Simulation summary

DFT-r2SCAN predicts that MgAgInTe3 (space group No. 8) (remark: doubtful) has a hole effective mass (harmonic mean over directions) of 0.632 m0.

DFT-PBEsol predicts that CsTl2InBr4 (space group No. 10) has a Debye temperature (elastic) of 110.2 K.